{"compound": "a-InGaZnO4 model prepared by cooling at 3 K/ps", "system": "O atom (bonded to 2 In, 1 Ga and 1 Zn; 3.48 Å from the defect) at an O vacancy with one H 4.4 Å away (charge +1; as H on metal; the missing O was bonded to 2 Ga and 1 Zn; the metals nearest to the vacant site are Ga at 1.8 Å, Ga at 2.0 Å, Zn at 2.7 Å, Zn at 2.9 Å and Zn at 3.2 Å)", "method": "r²SCAN", "remark": "such values missed their lab check; a learned potential made the glass; the sign means little, as η is near 1", "¹⁷O C_Q [MHz]": 2.14, "ηQ": 1}
{"compound": "aqueous conversion of [TeO(C3H3O4)2(OH)3]⁻ (octahedral, singlet, ligand bound by 2 carboxyl O, protonated at carboxyl O ×2) to [Te(C3H2O4)(C3H3O4)(OH)4]⁻ (octahedral, singlet, ligand bound by 2 carboxyl O, protonated at carboxyl O)", "system": "balanced by liquid water; ligand, in any protonation state: malonate", "method": "PBE0-D3(BJ)/SMD//B3LYP-D4 with no outer waters", "remark": "not checked against measurements", "ΔG°(25 °C) [kJ mol⁻¹]": 14.2}
{"compound": "In-Ga-Zn oxide (amorphous, 1:1:2 metal atomic ratio)", "system": "O atom (bonded to 1 In, 1 Ga and 2 Zn; 3.17 Å from the defect) at an O vacancy holding one H (charge -1; as H on metal; the missing O was bonded to 2 In and 2 Zn; nearest metals Zn at 1.9 Å, In at 2.1 Å, Zn at 2.7 Å, In at 3.0 Å and Ga at 3.2 Å)", "method": "HSE06 on r2SCAN geometries", "remark": "such values missed their lab check; a learned potential made the glass; metals trap two of the electrons, and in HSE06 such forms are almost never as stable as charge +1", "¹⁷O C_Q [MHz]": -4.26}
{"compound": "single V adatom on uncoated TiN(100)", "method": "r2SCAN+rVV10", "remark": "the program warned about an electronic state", "dTS(ad–N), shortest, lowest-barrier hop [Å]": 2.18, "saddle-point height over the outermost atom of the clean surface, lowest-energy hopping path [Å]": 1.76, "Bader charge at the transition state for the most favourable hop [e]": 0.47, "abs(ms) of the adatom from Hirshfeld partitioning, saddle point of the lowest-barrier hop [μ_B]": 3.49}
{"compound": "α-cristobalite SiO2(101) with 4.9 single silanols per nm²", "system": "band of the antisymmetric O-C stretch of CH bonded to two O (one mode per cell) at the reacting site after the step O-HfCl3* + HCOOH → O-HfCl2(O2CH)* + HCl (earlier: HfCl4 binds at O-H and loses Cl as HCl), 1.6 nm² cell", "method": "rev-vdW-DF2", "remark": "the product may have lower forms", "d_avg of the bonds involved in the stretching mode [Å]": 1.263}
{"compound": "Al_Si substitution at the coincidence-site-lattice interface between tetragonal MoSi2(110) and bcc Ta(110)", "system": "substituting on the most compressed Si site, one solute atom per 1.06 nm², matched at 3:7 surface cells, rotated by 24.7°, Ta strained by 1.4% and -3.1%", "method": "r²SCAN", "remark": "not checked against measurements; an idealized interface, with no sites tried inside the Ta", "energy change on moving the solute from a substitutional site in bulk MoSi2 to the segregation site [eV]": 0.22}
{"compound": "zircon-type HfSiO4", "system": "yttrium-for-hafnium substitution, charge 0, spin 1/2, about C1 symmetry, nucleus: Hf with 8 O at 2.04 to 2.29 Å, 2.11 Å from the atom with the most spin", "method": "HSE06", "remark": "the defect's images may have set the spin's place; the isotropic part lacks core polarization", "isotropic hyperfine coupling constant of ¹⁷⁷Hf [MHz]": -18.1, "dipolar ¹⁷⁷Hf hyperfine coupling constant T (A∥ = a_iso + 2T) [MHz]": -0.67}
{"compound": "zinc-blende GaP", "space_group": "F-43m, No. 216", "system": "cadmium-for-gallium substitution, in its lowest form at each charge", "method": "HSE06", "remark": "not checked against measurements", "principal value of the isotropic elastic dipole tensor, P, for q = -1 and EF = E_VBM (positive = expansive) [eV]": 4.8}
{"compound": "Co", "space_group": "Fm-3m, No. 225", "system": "substitutional Ti-Ti pair on Co sites, 108-site supercell, 2.70 Å apart, on lattice sites 2.48 Å apart, sharing 4 host neighbours, parallel moments", "method": "PBEsol on rescaled r2SCAN geometries", "remark": "the same calculation in r2SCAN missed its lab check on indium's pairs in Cu and Ag", "pair binding energy (positive when binding is favorable) [eV]": -0.304}
{"compound": "a shorted capacitor of polar (Pca21) Hf0.5Zr0.5O2 (001) between RuAl(110) electrodes", "system": "8 cation planes thick, ordered alloy, CsCl-type RuAl strained to fit the film, abrupt single-domain model, polarization counted from cubic fluorite, with 1/2 O added and 1/2 H added for each outermost cation at its top interface, polarized away from the top interface", "method": "PBEsol with a finer k-mesh on r2SCAN+rVV10 geometries", "remark": "not checked against measurements; includes any change in the interface's reconstruction", "interface hydroxylation energy vs. O2 and H2 at 0 K, without corrections [eV per OH added]": -3.95}
{"compound": "clean Ta(110) surface", "system": "surface Ta atom (bonded to 10 Ta, and to Cl and Ti of the adsorbate; 0.1 Å above the adsorbate-free surface's top heavy atom; one of 2 alike) beside the adsorbed product of the step TiCl3* → TiCl2* + Cl* (earlier: TiCl4 dissociates at its bond to Cl), coverage 0.81 per nm²", "method": "r2SCAN+rVV10", "remark": "may be in another magnetic state; the product may have lower forms", "min. Ta-Ta bond distance [Å]": 2.81, "max. Ta-Ta bond distance [Å]": 3.37, "surface–adsorbate Ta–Cl bond length [Å]": 2.65, "surface–adsorbate Ta–Ti bond length [Å]": 3.03}
{"compound": "elementary step AlCl3* → AlCl2* + Cl* on NiAl(110) (Al/Ni termination, PF3 precoverage 3.2 nm⁻²)", "system": "0.94 nm² cell", "method": "rev-vdW-DF2", "remark": "this method missed its lab check on clean surfaces' barriers", "barrier height from the adsorbed reactant to the transition state [eV]": 0.29, "apparent activation barrier, referenced to the gas-phase reactant [eV]": -1.04, "TS energy shift, covered minus clean surface, gas-referenced [eV]": 0.30}
{"compound": "wurtzite Al0.67Sc0.33N(0001) film sandwiched between Ti-terminated TiN(111) electrodes under short-circuit conditions", "system": "8 cation planes thick, ordered alloy with zigzag chains of the rarer cation, rock-salt TiN strained to fit the film, abrupt single-domain model, with Ru in place of the metal of the electrode's first plane at its top interface, polarized toward the top interface", "method": "r2SCAN+rVV10", "remark": "not checked against measurements; the electrode is strained by up to 5.6%", "out-of-plane electric field in the film (negative when opposite to the polarization) [MV/cm]": 6.3}
{"compound": "bare monoclinic HfO2(-111)", "system": "band of the rock of CH3 bonded to N (the higher in wavenumber of 2 such; one mode per cell) at the reacting site after the step SiMe3(NMe2) → SiMe3* + NMe2*, 1.3 nm² cell", "method": "rev-vdW-DF2", "remark": "such values missed their lab check in r2SCAN+rVV10; the product may have lower forms", "harmonic vibrational wavenumber ν̃ [cm⁻¹]": 1168}
{"compound": "missing O atom with H added, near the boundary of amorphous Al2O3 on amorphous SiO2", "system": "2.1 Å into the amorphous Al2O3 from interface 1", "method": "TASK", "remark": "one site in one model; a metastable level in HSE06; the passivant doesn't stay bonded at the defect; an unsure charge correction; its depth differs with its charge; the same calculation in HSE06 missed its lab check", "thermodynamic transition level ε(+3/+2) relative to the valence band maximum of amorphous Al2O3 [eV]": 3.30}
{"compound": "bare β-Si3N4 (0001) surface", "system": "F atom (in F3Si; bonded to Si; one of 2 alike) of reacted SiF4 (split into F3Si (on N and Si) and F (on Si)), coverage 0.67 per nm²", "method": "r2SCAN ΔSCF on r2SCAN+rVV10 geometries", "remark": "its lab check passed, but had no case like this; the surface is metastable, as it has a lower form; other products may be lower", "BE(F 1s) relative to E_vac of the surface prior to adsorption (single-line experimental calibration) [eV]": 693.20}